Computed values

LC-ωPBE-D3(BJ)/SMD//B3LYP-D4 run on H₃PO₄-induced splitting of the Si–N bond in a water-solvated silicon nitride cluster (Si(NH₂)₂F-NHSiH₃), 2 added explicit waters, c(etchant) = 1 mol/L, along the associative path (remark: this method missed its lab check; probably overstates the barrier, as another protonated group would leave first; ωB97M-V's Si-N barriers are far below those from measured etch rates) finished: Gibbs energy barrier at 25 °C (largest rise from the reactants or any minimum reached first) = 26.2 kJ/mol, log10 of the Eyring rate per bond in s⁻¹ (25 °C, 1 mol/L of etchant) = 8.2
scalar-relativistic r2SCAN run on an isolated pair of neutral Rh and Ir atoms, lowest electronic state found, the interaction energy over the bare nuclei's repulsion (remark: not checked against measurements) finished: screening function (0.9 Å apart) = 0.00736, screening function (1 Å apart) = 0.00490
r2SCAN on HSE06 geometries run on gallium(III) nitride (GaN), Niᵢ center, charge +2, spin 1, about C3v symmetry, nucleus: Ga with 4 N at 1.94 to 1.99 Å, 3.79 Å from the atom with the most spin, mean of 3 alike finished: quadrupole coupling eQVzz/h of ⁶⁹Ga = 9.82 MHz, net spin on the atom (in its Voronoi cell) = 0.002 electrons
r²SCAN run on cubic indium(III) oxide, nearest-neighbor N_O–C_O pair, charge state +3 finished: Bader charge of In (one atom 4.2 Å from the defect's centre) = 1.81 e, Bader charge of O (mean over 2 atoms 4.2 Å from the defect's centre) = -1.27 e, Bader charge of O (one atom 4.3 Å from the defect's centre) = -1.26 e
rev-vdW-DF2 run on (101)-oriented alpha-cristobalite SiO₂ with 4.9 Q3 Si-OH surface sites per nm², band of the bend of CH bonded to two C and Hf (the 4th highest in wavenumber of 5 such; 2 modes per cell) at the reacting site before the step O-Hf(C5H5)(NMe2)2* → O-HfH(C5H5)(NMe2)* + MeN=CH2 (earlier: HfCp(NMe2)3 binds at O-H and loses NMe2 as HNMe2), 1.6 nm² surface cell (remark: such values missed their lab check in r2SCAN+rVV10) finished: harmonic wavenumber (intensity-weighted mean) = 879 cm-1
transition-state theory on optB88-vdW//r2SCAN+rVV10 run on bare Mo(110), MoO2Cl2 adsorbed on a full inhibitor layer of aniline (bound by aniline → C6H6N* + ½ H2; 2.6 per nm²), 1.54 nm² cell, gas at 10 Pa (remark: not checked against measurements; the adsorbed precursor is ionized, so this holds only at about one per cell; with estimated vibrations) finished: log10 of the equilibrium fractional coverage by the intact molecule, ignoring reactions (400 °C) = -4.7
r2SCAN with HSE06 band edges run on ferroelectric LiNbO3 (space group R3c), In on Nb's site (remark: a further charge may be stable) finished: lowest stable charge = -2 e
harmonic transition-state theory on rev-vdW-DF2 run on the reaction cyclo[CH2CH2CH2CH2CH2]* → cyclo[CH2CH2CH2CH2CH]* + H* on Al/Rh-terminated RhAl(110) (remark: this method missed its lab check on barriers) finished: log10 of the forward rate constant in s⁻¹ (200 °C) = 4.6, log10 of the forward rate constant in s⁻¹ (300 °C) = 6.1, log10 of the forward rate constant in s⁻¹ (400 °C) = 7.1, log10 of the backward rate constant in s⁻¹ (300 °C, per site at unit coverages) = 9.3, log10 of the reaction probability per collision from the gas (300 °C) = -5.1
PBEsol ΔSCF on HSE06 geometries run on La-doped HfO2/SiO2 on Si(001), Si atom (bonded to 3 Si at 2.35 to 2.42 Å; 0.0 Å from the defect's centre; 0.4 Å into the Si from the Si/SiO2 interface at the channel's lower face) at a Si dangling bond (backed by three Si) (charge -1; 0.4 Å into the Si from the Si/SiO2 interface at the channel's lower face) in a stack (remark: atoms' shifts narrowly missed their lab check; one small model of the interface; the frozen core made Si's shifts 12% too large in test molecules) finished: core-level Si 2p binding-energy shift (relative to the same atom without the defect) = -1.19 eV, initial-state part of the Si 2p shift (relative to the same atom without the defect) = -0.87 eV, final-state (screening) part of the Si 2p shift (relative to the same atom without the defect) = -0.32 eV
r²SCAN run on polar Pca2₁ phase of HfO₂ with 6.25 cat.% Ca and compensating vacancies on 3.12% of O sites, (111) epitaxial film, +2% biaxial strain, alloy modeled by one Hf₃₀Ca₂O₆₂ SQS (remark: not checked against measurements) finished: lattice constant a = 5.297 Å, lattice constant b = 5.077 Å, lattice constant c = 5.131 Å
PBEsol run on Σ5 (210)[001] symmetric tilt grain boundary in rock-salt TiC (remark: not checked against measurements) finished: work of separation = 3.85 J/m²
rev-vdW-DF2 run on a 5-layer stack of WSe2 in AbA BaB AcA BaB AbA stacking, sites lettered from the bottom, anions in capitals (remark: not checked against measurements) finished: spacing between the facing atomic planes of layers 1 and 2 (from the bottom) = 3.177 Å, spacing between the facing atomic planes of layers 2 and 3 (from the bottom) = 3.186 Å, spacing between the facing atomic planes of layers 3 and 4 (from the bottom) = 3.186 Å, spacing between the facing atomic planes of layers 4 and 5 (from the bottom) = 3.177 Å
HSE06 on r2SCAN geometries run on amorphous indium gallium zinc oxide with an atomic ratio of In:Ga:Zn = 3:1:1, In atom (neighbours O at 2.02, 2.08, 2.08, 2.11 and 2.31 Å; nearest metal Ga at 3.05 Å; 4.03 Å from the defect) at an O vacancy (charge +1; the missing O was bonded to 2 In, 1 Ga and 1 Zn; nearest metals Ga at 1.6 Å, In at 2.2 Å, In at 2.3 Å, Zn at 2.6 Å and Ga at 3.2 Å) (remark: a learned potential made the glass; the structure isn't a minimum in HSE06; it may ionize in a larger cell; this form is never the stable one in HSE06) finished: net s spin on the atom (in its PAW sphere) = 0.003 electrons, net p spin on the atom (in its PAW sphere) = 0.000 electrons, net d spin on the atom (in its PAW sphere) = 0.000 electrons
PBEsol (partly with r2SCAN force constants) + T-matrix and Boltzmann transport run on gallium(III) phosphide (GaP), O_P center, 1E20 defects/cc, defect charge -1, free-carrier scattering off (remark: the same calculation in r2SCAN missed its lab check on dopants that give free carriers; the defect's scattering is probably a little low; from a small supercell, whose images affect the defect strongly) finished: lattice thermal conductivity at 200 K = 58.0 W/(m K), lattice thermal conductivity at 400 K = 31.8 W/(m K), lattice thermal conductivity at 600 K = 22.4 W/(m K)
r2SCAN+rVV10 run on bridged organosilica glass (SiCOH) with 25% CH₂ and 75% O bridges (simulated as Si₃₂C₁₆O₄₈H₃₂), one H2O molecule, at the migration bottleneck of one glass model, inside a ring with 8 Si, 2 C and 6 O members, centred 1.51 Å from the nearest atom before gas insertion, tightest contact 1.78 Å from guest H to host O (remark: not checked against measurements; the glass is a bond-switching model) finished: barrier to permeation (highest point of the easiest path through the glass, relative to the free gas) = 0.00 eV, barrier to diffusion (highest point of the easiest path through the glass, relative to the lowest site) = 0.53 eV, zero-point correction to the barrier to permeation = 0.08 eV
HSE06 run on near-interfacial V_O in an amorphous Al₂O₃/InGaZn₄O₇ bilayer, both layers amorphous, site with 1 Al, 1 Ga and 2 Zn neighbors in amorphous Al₂O₃, 0.2 Å away from interface 1 (remark: one site in one model; a nearby site is lower; a lower state of another sort isn't counted; not converged with the cell's size; a lower structure may be missing; this method missed its lab check) finished: effective correlation energy U (charge +1) = -0.69 eV